Calculated properties

| compound | space group | method | T$_c$ (μ* = 0.10) [K] | T$_c$ (μ* = 0.16) [K] |
|---|---|---|---|---|
| TaW7 | P4/mmm | r2SCAN meta-GGA | 0.00 | 0.00 |